Computed values

Crystal & Space group & Functional & Result \\
\hline
cubic Th-Rh-Bi compound ThRhBi & F-43m, no. 216 & GGA-PBE & computed least direct gap 0.33 eV \\
trigonal ordered Mg$_{0.8}$Hg$_{0.2}$S & P-3m1, no. 164 & r²SCAN+rVV10 & density 4.03 g/cm³; energy above competing phases 55 meV/atom; cohesive energy 3.69 eV/atom \\
K2Hf2As2O & I4/mmm & r²SCAN & formation energy -1.41 eV per atom \\
orthorhombic ZnMoTeO$_{6}$ & P2$_{1}$2$_{1}$2, no. 18 & HSE & computed least direct gap 4.33 eV; computed band gap with spin-orbit coupling 4.17 eV \\